film of Tl on Si (110)
functional: DFT-r2SCAN
interface energy: 0.950 J/m²

ErSb on In2AsP(001)
functional: DFT-r2SCAN
interface energy: -0.730 J/m²

NbSi2 on InP(110)
functional: DFT-r2SCAN
interface energy: 1.48 J/m²

film of PdGe on SiGe (100)
functional: DFT-r2SCAN
interface energy: 0.938 J/m²

Sr5Si3 on Ge(111)
functional: DFT-r2SCAN
interface energy: -0.0276 J/m²

Mg on GaP(110)
functional: DFT-r2SCAN
interface energy: 0.0525 J/m²

film of ZrSi2 on CdSe (10-10)
functional: DFT-r2SCAN
interface energy: -0.345 J/m²

W on CdTe(110)
functional: DFT-r2SCAN
interface energy: 2.09 J/m²

film of RuAl on AlGaAs2 (001)
functional: DFT-r2SCAN
interface energy: 1.05 J/m²

film of Ga on AlP (110)
functional: DFT-r2SCAN
interface energy: 0.747 J/m²

film of Sr5Si3 on Si (100)
functional: DFT-r2SCAN
interface energy: 0.216 J/m²

YAs on InGaAs2(001)
functional: DFT-r2SCAN
interface energy: 1.02 J/m²

film of Er3Si5 on GaAs (100)
functional: DFT-r2SCAN
interface energy: -0.0387 J/m²

Sr on ZnS(110)
functional: DFT-r2SCAN
interface energy: -3.95 J/m²

Cu–Fe bimetal interface
functional: DFT-r2SCAN
interface energy: 0.772 J/m²
work of separation: 3.32 J/m²

NiSi2 on Si(001)
functional: DFT-r2SCAN
interface energy: 0.497 J/m²

film of Rh2Si on InP (110)
functional: DFT-r2SCAN
interface energy: 0.869 J/m²

film of Zr2Si on SiGe (100)
functional: DFT-r2SCAN
interface energy: 0.913 J/m²

Mo2C on CdS(000-1)
functional: DFT-r2SCAN
interface energy: 1.31 J/m²

film of TaGe2 on Si (111)
functional: DFT-r2SCAN
interface energy: 1.23 J/m²

film of Tb on GaP (110)
functional: DFT-r2SCAN
interface energy: -2.93 J/m²

Y3Si5 on SiGe(001)
functional: DFT-r2SCAN
interface energy: 0.659 J/m²

film of LaGe on SiGe (100)
functional: DFT-r2SCAN
interface energy: 0.340 J/m²

film of Re on AlP (001)
functional: DFT-r2SCAN
interface energy: 1.41 J/m²